HSE06 on r²SCAN geometries gives an In atom (bonded to 6 O at 2.16 to 2.37 Å) in amorphous In-Zn-O with In:Zn = 2:1 (defect-free, quenched sample 1) (remark: such values missed their lab check, which had only other elements; a learned potential made the glass) a quadrupole coupling C_Q of ¹¹⁵In of 202 MHz. r²SCAN+rVV10 predicts that the reaction Si-C + H2O → Si-OH + H-C of one molecule with one Si-C bond in hydrogenated amorphous silicon carbon nitride (SiCN:H) with 21 at.% H (model composition Si₄₆N₃₂C₂₆H₂₈) (at one 2.08 Å bond picked as typical, with the attacked Si bonded to 1 H, 1 N and 2 C, and the leaving C to 1 H and 3 Si at angles of 93°, 120° and 138° to the bond) (remark: the glass is a bond-switching model; this glass's gap and easiest reactions may be those of defects) has a zero-point correction to the energy of the molecule beside the bond before it reacts (relative to the free gas and the empty glass) of 0.13 eV and a zero-point correction to the transition-state energy (relative to the free gas and the empty glass) of 0.09 eV.